Simulation summary

PBEsol ΔSCF on r²SCAN+rVV10 geometries gives a C atom (bonded to H, 2 C and La; one of 15 alike) of intact adsorbed LaCp3 on bare Cu(111) slab (coverage 1.14 × 10¹⁴ cm⁻²) (remark: not checked against measurements; at best metastable, as a reacted form is lower) a core-level C 1s binding-energy shift (relative to C bonded to H, 2 C and La in gaseous LaCp3, after adding the adsorbate-free surface's work function) of -1.30 eV.
PBEsol ΔSCF on r²SCAN+rVV10 geometries gives a C atom (in C5H13InNO; bonded to 2 H and 2 C) of the adsorbed product of the step O-InMe(dmp)* + H2O → O-In(OH)(dmp)* + CH4 (earlier: InMe2(dmp) binds at O-H and loses Me as CH4; dmp = 3-dimethylaminopropyl) on hydroxylated wurtzite ZnO(0001) (5.6 bridging OH/nm²) (coverage 0.92 × 10¹⁴ cm⁻²) (remark: not checked against measurements; the slab has an unscreened polarization field; the product may have lower forms) a core-level C 1s binding-energy shift (relative to C bonded to 2 H and 2 C in gaseous InMe2(dmp)) of -1.64 eV.
r²SCAN ΔSCF on r²SCAN+rVV10 geometries gives a C atom (in C2H5; bonded to 2 H and C, and to Pd of the surface; one of 2 alike) of reacted AlEt3 (split into C2H5Al (on Pd) and 2 × C2H5 (on Pd)) on bare Pd(111) (coverage 0.95 per nm²) (remark: not checked against measurements; other products may be lower) a core-level C 1s binding-energy shift (relative to C bonded to 2 H, C and Al in gaseous AlEt3, after adding the adsorbate-free surface's work function) of -0.90 eV, an initial-state part of the C 1s shift (relative to C bonded to 2 H, C and Al in gaseous AlEt3, after adding the adsorbate-free surface's work function) of 2.29 eV and a final-state (screening) part of the C 1s shift (relative to C bonded to 2 H, C and Al in gaseous AlEt3, after adding the adsorbate-free surface's work function) of -3.19 eV.
r²SCAN ΔSCF on r²SCAN+rVV10 geometries gives a C atom (in C5H7O2; bonded to H and 2 C, and to Ir of the surface) of the adsorbed product of the step Cu(acac)2 → Cu(acac)* + acac* on bare Ir(111) slab (coverage 0.98 × 10¹⁴ cm⁻²) (remark: not checked against measurements; the product may have lower forms) a work-function-corrected C 1s binding energy shift vs. C with 4 bonded H neighbours in CH₄ vapour (Φ of the adsorbate-free surface added) of -1.08 eV, a carbon 1s chemical shift (initial-state part, relative to carbon bonded to 4 H in CH₄ vapour, after adding the work function of the surface without adsorbates) of 2.80 eV and a final-state (FS) term of the C 1s CLS (ref. C bound to 4 H in CH₄ gas, adsorbate-free surface WF added) of -3.88 eV.